compound, symmetry, system, functional, energy per atom referenced to the C2-ordered phase with 67% unlike pairs [meV per atom]
SeS2 (selenium disulphide), "C2, #5", "C2-type order, 33% pairs of dissimilar atoms", PBE+D3(BJ), -11.02
SnGe2O6, "C2, #5", "C2-type order, 33% pairs of dissimilar atoms", MACE-MPA-0 (machine-learned potential), 10.66